{"compound": "MgPb2Sn2Se5", "space_group": "Imm2", "system": "(100) surface, 8.3 Å film", "method": "DFT (PBEsol)", "E_surf [J m⁻²]": 0.35}